Simulation summary

- SiN2 (Pa-3, no. 205), uniaxial strain ∥ [001]: +1.2%: DFT-LDA (remark: doubtful) effective mass of electrons 0.51 m_0
- BaCa3Mg4P4H4 (I4mm, no. 107): TASK computed minimum direct band gap 2.403 eV